First-principles data

r²SCAN+rVV10 predicts that cubic Ni3Ge(100)/cubic copper(100), lattice match 2 has a work of separation W_sep of 5.10 J m-2, a shortest film–substrate distance of 2.47 Å and a contact potential difference Φ(Ni3Ge) − Φ(Cu) of 0.409 eV. r²SCAN+rVV10 gives hexagonal titanium(0001)/hexagonal carbon(0001) a work of separation W_sep of 2.11 J m-2, a shortest film–substrate distance of 2.19 Å and a contact potential difference Φ(Ti) − Φ(C) of 0.332 eV. r²SCAN+rVV10 gives cubic niobium-tin(100)/tetragonal Ba2ZrS4(001) (remark: this method failed a lab check: work of separation) a work of separation W_sep of 1.37 J m-2. r²SCAN+rVV10 predicts that P4/nmm LaSF(101) on Pca21 CoAsS(010), fit 3 has a work of separation W_sep of 1.09 J m-2, a shortest film–substrate distance of 2.30 Å and an interface dipole potential of -0.226 eV. r²SCAN+rVV10 gives P4/mmm BaNb4O6(001) on P42/mnm RuO2(100) a work of separation W_sep of 2.13 J m-2, a shortest film–substrate distance of 1.84 Å and a contact potential difference Φ(BaNb4O6) − Φ(RuO2) of -2.87 eV. r²SCAN+rVV10 predicts that I41/amd Sn(101) on I41/amd HfSiO4(100) (remark: this method failed a lab check: work of separation) has a work of separation W_sep of 0.678 J m-2. r²SCAN+rVV10 predicts that tetragonal TaMoN(001)/cubic Ir3Ge7(100) has a work of separation W_sep of 1.66 J m-2, a shortest film–substrate distance of 2.78 Å and a contact potential difference Φ(TaMoN) − Φ(Ir3Ge7) of -1.98 eV. r²SCAN+rVV10 predicts that Fm-3m K2PtCl6(100) on Pna21 BeSiN2(010) has a work of separation W_sep of 0.343 J m-2, a shortest film–substrate distance of 2.35 Å and an interface dipole potential of -1.80 eV. r²SCAN+rVV10 gives cubic strontium oxide (100)/cubic indium arsenide (110) a work of separation W_sep of 0.499 J m-2, a shortest film–substrate distance of 2.22 Å and an interface dipole potential of -2.39 eV. r²SCAN+rVV10 gives orthorhombic potassium peroxide (111)/trigonal CaMg2Sb2(0001) a work of separation W_sep of 1.01 J m-2, a shortest film–substrate distance of 2.07 Å and an interface dipole potential of -3.57 eV. r²SCAN+rVV10 predicts that tetragonal diplatinum silicide (112)/monoclinic Cu2SiSe3(010) (remark: this method failed a lab check: work of separation) has a work of separation W_sep of 1.48 J m-2. r²SCAN+rVV10 predicts that orthorhombic Ag3Sn(001)/orthorhombic SrCaGe(100), lattice match 3 (remark: this method failed a lab check: work of separation) has a work of separation W_sep of 1.21 J m-2.